DFT results

tetragonal Ba-Ca-La-Cu compound BaCa2LaCu [P4/mmm, no. 123] was studied in DFT-r2SCAN, where its mean Bader charge (Ba) equals 0.59 e, its mean Bader charge (Ca) equals 1.10 e, its mean Bader charge (La) equals -0.16 e and its mean Bader charge (Cu) equals -2.62 e. C15H14N2O3 [C2/c] was studied in r²SCAN+rVV10, where its formation energy equals -0.2 eV per atom. Within r²SCAN+rVV10, rhombohedral BrGdH2 [R-3m, no. 166] is found to have an electron mass (in the ab plane) of 2.7 m_e and an electron mass (along c) of 18 m_e. monoclinic cesium rubidium chloride Cs5RbCl6 [C2/m, no. 12] was studied in DFT-HSE06, where its calculated band gap equals 6.2 eV.